First-principles data

r2SCAN meta-GGA predicts that LuYO4 (Cm) has a hole mass (harmonic mean over directions) of 2.071 m_e.
DFT (PBEsol) predicts that SiO$_{2}$ (P6$_{3}$22, no. 182) (ε_[1$\bar{1}$00] = -2%, uniaxial) has a hole mass (harmonic mean over directions) of 1.676 m_e, an energy relative to the unstrained cell of 1.749 meV/atom and a uniaxial stress, positive in tension of -1.377 GPa.
AM05 predicts that LaCsSeTe (R3m, no. 160) has a hole mass (harmonic mean over directions) of 0.550 m_e, a shear modulus (Hill average) of 16.97 GPa, a Young's modulus (Hill average) of 42.75 GPa, an elastic constant C11 of 53.26 GPa and an elastic constant C12 of 16.03 GPa.
r2SCAN meta-GGA predicts that GaAl$_{5}$P$_{4}$N$_{2}$ (Cm, no. 8) has a hole mass (harmonic mean over directions) of 0.632 m_e.
optB88-vdW gives C4H9N5 (C2/c) (remark: doubtful) a hole mass (harmonic mean over directions) of 3.760 m_e.
DFT (PBEsol) predicts that CaGa$_{2}$SiO$_{6}$ (Cc, no. 9) (remark: doubtful) has a hole mass (harmonic mean over directions) of 5.980 m_e.
r2SCAN meta-GGA gives BeCd$_{6}$Te$_{7}$ (R3, no. 146) a hole mass (harmonic mean over directions) of 0.238 m_e, a shear modulus (Hill average) of 16.53 GPa, a Young's modulus (Hill average) of 43.93 GPa, an elastic constant C11 of 68.49 GPa and an elastic constant C12 of 31.34 GPa.
mTASK gives Mg$_{3}$Hg$_{2}$S$_{5}$ (I$\bar{4}$m2, no. 119) a hole mass (harmonic mean over directions) of 0.785 m_e.